{"compound": "amorphous InGaZnO4 of low density (4.75 g/cm³)", "system": "O atom (bonded to 2 In and 1 Zn; 3.00 Å from the defect) at interstitial H (charge -1; as H on metal; nearest metals Zn at 1.7 Å, In at 1.8 Å, Zn at 2.9 Å, In at 3.2 Å and Ga at 3.3 Å)", "method": "HSE06 on r2SCAN geometries", "remark": "such values missed their lab check; a learned potential made the glass; usually not the lowest form at this charge", "quadrupole coupling C_Q of ¹⁷O [MHz]": -3.99}